Computed values

formula, space group, theory, volume [Å³/atom]
YLa₄ON₄, "I4/m, tetragonal", r²SCAN+rVV10, 17.4
BiTi₁₁Ge₁₁TaO₄₈, "Amm2, orthorhombic", DFT-HSE06, 10.1
RhSc₃O₆, "R3̄, rhombohedral", DFT-r2SCAN, 11.6
ThZn₄Y₂O₄S₅, "P4̄m2, tetragonal", DFT-r2SCAN, 17.8